ωB97X-D3(BJ) run on gas-phase insertion WH2Cp2 + SiHCl → WH(SiH2Cl)Cp2 finished: first reactant's reacting W–H bond length = 1.70 Å, Mayer bond order of the reacting W-H bond in the first reactant = 0.90, Hirshfeld charge of W in the first reactant = 0.17 e
ωB97X-D3(BJ) run on exchange reaction WH₂(O)F₂(g) + SiH₄(g) → WH₃(O)F(g) + SiH₃F(g) finished: r_W–H (new bond in product 1) = 1.69 Å, Mayer bond order between the newly bonded W and H atoms in the first product = 0.96, Hirshfeld stockholder charge on the first product's tungsten atom = 0.67 e, d(Si–F) of the new bond in the second product = 1.61 Å, Mayer bond order of the new Si-F bond in the second product = 1.06, Si Hirshfeld charge (product 2) = 0.43 e